Cs2LiMoCl6 (cesium lithium molybdenum chloride) [Imm2, No. 44] | r2SCAN+U+rVV10 | volume per atom 27 A^3/atom
LiPtAs (lithium platinum arsenide) [P213, No. 198] | DFT (r2SCAN) | calculated bandgap energy 0.0 eV
NO3I [P212121, No. 19] | r2SCAN+rVV10 | ρ 3.42 g/cm^3 | formation energy with respect to competing phases 127 meV/atom | cohesive energy Ec 3.08 eV/atom
ThCr2Si2-type Ru2BaAs2 [I4/mmm, No. 139] | DFT (r2SCAN) | ρ 7.57 g/cm^3 | formation energy with respect to competing phases -157 meV/atom | cohesive energy Ec 4.89 eV/atom | density of states at the Fermi level 0.34 per eV per atom